DFT results

compound; space group; system; theory; result
CrNi₆Sb; P4/mmm; +1.6% [110] uniaxial strain; PBEsol+DMFT; "largest persistent d-electron local moment in the paramagnet 2.578 Bohr magnetons; largest instantaneous d-shell magnetic moment 3.099 Bohr magnetons"
Rh₄Pt; R-3m; -; PBEsol+DMFT; "largest persistent d-electron local moment in the paramagnet 0.134 Bohr magnetons; largest instantaneous d-shell magnetic moment 1.312 Bohr magnetons; QP mass enhancement 1.187"
MgLi₅Mn₃Ni₃; Imm2; -; PBEsol+DMFT; "largest persistent d-electron local moment in the paramagnet 3.650 Bohr magnetons; largest instantaneous d-shell magnetic moment 3.739 Bohr magnetons"
V₂GaS₄; I4₁/amd; -2% [110] uniaxial strain; PBEsol+DMFT; "largest persistent d-electron local moment in the paramagnet 2.362 Bohr magnetons; largest instantaneous d-shell magnetic moment 2.674 Bohr magnetons"
tetragonal chromium monoboride; I4₁/amd; -; PBEsol+DMFT; "largest persistent d-electron local moment in the paramagnet 0.167 Bohr magnetons; largest instantaneous d-shell magnetic moment 1.868 Bohr magnetons; QP mass enhancement 1.238"
BaTi₂GaO₆; Cm; -; PBEsol+DMFT; "largest persistent d-electron local moment in the paramagnet 0.982 Bohr magnetons; largest instantaneous d-shell magnetic moment 1.388 Bohr magnetons"
Ti₃NbAl₁₂; Im-3m; -; PBEsol+DMFT; "largest persistent d-electron local moment in the paramagnet 0.180 Bohr magnetons; largest instantaneous d-shell magnetic moment 1.728 Bohr magnetons; QP mass enhancement 1.121"
CrB₃; R-3m; at the lattice parameters of WB₃; PBEsol+DMFT; "largest persistent d-electron local moment in the paramagnet 0.356 Bohr magnetons; largest instantaneous d-shell magnetic moment 1.999 Bohr magnetons"
HfCrNb₂C₄; C2/m; -; PBEsol+DMFT; "largest persistent d-electron local moment in the paramagnet 1.472 Bohr magnetons; largest instantaneous d-shell magnetic moment 2.321 Bohr magnetons"
Co10FeCu; Cm; -; PBEsol+DMFT; "largest persistent d-electron local moment in the paramagnet 1.627 Bohr magnetons; largest instantaneous d-shell magnetic moment 2.299 Bohr magnetons; QP mass enhancement 2.156"
diniobium carbide (Nb₂C); P-3m1; -; PBEsol+DMFT; "largest persistent d-electron local moment in the paramagnet 0.088 Bohr magnetons; largest instantaneous d-shell magnetic moment 1.683 Bohr magnetons; QP mass enhancement 1.076"
IrPd₂; Pnma; at the lattice parameters of CoPd₂; PBEsol+DMFT; "largest persistent d-electron local moment in the paramagnet 0.051 Bohr magnetons; largest instantaneous d-shell magnetic moment 0.773 Bohr magnetons; QP mass enhancement 1.044"
NbMoPt₆; P4/mmm; -1.5% (001) biaxial strain, out-of-plane dimension fixed; PBEsol+DMFT; "largest persistent d-electron local moment in the paramagnet 1.084 Bohr magnetons; largest instantaneous d-shell magnetic moment 2.076 Bohr magnetons; QP mass enhancement 1.429"
Mn2Ga2AlIn; Pmm2; Pmm2 order with 0% unlike pairs; PBEsol+DMFT; "largest persistent d-electron local moment in the paramagnet 1.506 Bohr magnetons; largest instantaneous d-shell magnetic moment 2.398 Bohr magnetons; QP mass enhancement 3.279"
Mn₂CoGe; F-43m; -; PBEsol+DMFT; "largest persistent d-electron local moment in the paramagnet 3.329 Bohr magnetons; largest instantaneous d-shell magnetic moment 3.532 Bohr magnetons"
Sr₂MoRhO₆; R-3; -; PBEsol+DMFT; "largest persistent d-electron local moment in the paramagnet 0.666 Bohr magnetons; largest instantaneous d-shell magnetic moment 1.627 Bohr magnetons; QP mass enhancement 1.716"
triiron aluminide (Fe₃Al); Fm-3m; -; PBEsol+DMFT; "largest persistent d-electron local moment in the paramagnet 2.211 Bohr magnetons; largest instantaneous d-shell magnetic moment 2.538 Bohr magnetons"
Ba₂PtFeZn₆; Fm-3m; -; PBEsol+DMFT; "largest persistent d-electron local moment in the paramagnet 0.249 Bohr magnetons; largest instantaneous d-shell magnetic moment 1.667 Bohr magnetons; QP mass enhancement 1.126"
CrCoPt₂; P4/mmm; biaxially strained by +4.5% in the (001) plane; PBEsol+DMFT; "largest persistent d-electron local moment in the paramagnet 3.403 Bohr magnetons; largest instantaneous d-shell magnetic moment 3.675 Bohr magnetons"
CrAu₂Ni; I-4m2; -1.2% [110] uniaxial strain; PBEsol+DMFT; "largest persistent d-electron local moment in the paramagnet 4.118 Bohr magnetons; largest instantaneous d-shell magnetic moment 4.239 Bohr magnetons"
Li₂TaNbO₆; R3; -; PBEsol+DMFT; "largest persistent d-electron local moment in the paramagnet 0.020 Bohr magnetons; largest instantaneous d-shell magnetic moment 1.360 Bohr magnetons"
Cr5Ni; Cmmm; -; PBEsol+DMFT; "largest persistent d-electron local moment in the paramagnet 0.571 Bohr magnetons; largest instantaneous d-shell magnetic moment 2.084 Bohr magnetons; QP mass enhancement 1.419"
Sn2MnSe3S3; Cm; -; PBEsol+DMFT; "largest persistent d-electron local moment in the paramagnet 3.415 Bohr magnetons; largest instantaneous d-shell magnetic moment 3.622 Bohr magnetons"
TaV3Au8; Immm; -; PBEsol+DMFT; "largest persistent d-electron local moment in the paramagnet 2.669 Bohr magnetons; largest instantaneous d-shell magnetic moment 3.070 Bohr magnetons"
Ti₂Te₃; R-3; -; PBEsol+DMFT; "largest persistent d-electron local moment in the paramagnet 0.315 Bohr magnetons; largest instantaneous d-shell magnetic moment 1.655 Bohr magnetons; QP mass enhancement 1.295"
Mn2CoNi4; Imm2; -; PBEsol+DMFT; "largest persistent d-electron local moment in the paramagnet 2.740 Bohr magnetons; largest instantaneous d-shell magnetic moment 3.133 Bohr magnetons"
K3RhClF5; Cm; -; PBEsol+DMFT; "largest persistent d-electron local moment in the paramagnet 0.000 Bohr magnetons; largest instantaneous d-shell magnetic moment 0.864 Bohr magnetons"
NiAgBr6; C2/m; on the lattice of PdAgBr6; PBEsol+DMFT; "largest persistent d-electron local moment in the paramagnet 0.304 Bohr magnetons; largest instantaneous d-shell magnetic moment 1.038 Bohr magnetons; QP mass enhancement 1.215"
TaMnNiRh; I-4m2; +1.5% uniaxial strain along [001]; PBEsol+DMFT; "largest persistent d-electron local moment in the paramagnet 2.474 Bohr magnetons; largest instantaneous d-shell magnetic moment 2.933 Bohr magnetons"
Mn₂Rh₃P; P-3m1; -; PBEsol+DMFT; "largest persistent d-electron local moment in the paramagnet 3.833 Bohr magnetons; largest instantaneous d-shell magnetic moment 3.946 Bohr magnetons"
molybdenum disulfide (MoS₂); P-6m2; -; PBEsol+DMFT; "largest persistent d-electron local moment in the paramagnet 0.048 Bohr magnetons; largest instantaneous d-shell magnetic moment 1.726 Bohr magnetons"
Hf₂Ti₃Fe; R-3m; -; PBEsol+DMFT; "largest persistent d-electron local moment in the paramagnet 0.138 Bohr magnetons; largest instantaneous d-shell magnetic moment 1.728 Bohr magnetons; QP mass enhancement 1.123"